Computed values

We ran DFT-PBEsol on the (11-20) surface of GaAlNP in R3m (10.3 Å film) and found that its ionisation energy is 4.5 eV.